Computed values

1. O-vacancy defect near the interface of an amorphous HfO$_{2}$ film on amorphous Al$_{2}$O$_{3}$, a-Al$_{2}$O$_{3}$ side of interface 1, d = 5.0 Å: HSE06 (remark: one site in one model; shallow levels aren't counted; includes a wider rearrangement of the stack; a lower state of another sort isn't counted; a lower structure may be missing) stable charge state q at E$_{F}$ = E$_{V}$ (amorphous HfO$_{2}$) 2 e, equilibrium defect charge in the n-type limit, E$_{F}$ = E$_{C}$ of amorphous HfO$_{2}$ 0.00 e